Computed values

## Fe6NO (space group R-3)
PBEsol results
vt (polycrystal): 3.371 km/s
Debye temperature ΘD from the average sound velocity: 523.8 K

## intermetallic TiRhPtCu (space group Pmmm)
PBEsol results
vt (polycrystal): 2.935 km/s
Debye temperature ΘD from the average sound velocity: 409.1 K